[r2SCAN meta-GGA] NbCaO4 (space group P-1): NN O–O separation = 1.43 Å, distance between the nearest niobium and oxygen atoms = 1.81 Å, distance between the nearest calcium and oxygen atoms = 2.32 Å
[r2SCAN+SOC] Cs2B12H12 (space group Fm-3), electrons as charge carriers: thermopower at 600 K for a doping level of 1e+18 cm⁻³ = -509 μV K⁻¹, thermopower at 600 K for a doping level of 1e+19 cm⁻³ = -313 μV K⁻¹, thermopower at 600 K for a doping level of 1e+20 cm⁻³ = -135 μV K⁻¹